We ran WC on Ta3NbRu12 [Im-3m] (remark: doubtful: it includes the strain energy of another functional's geometry) and found that its energy relative to the composition-weighted average of NbRu3 and TaRu3 in their Pm-3m forms is -0.321 meV atom⁻¹.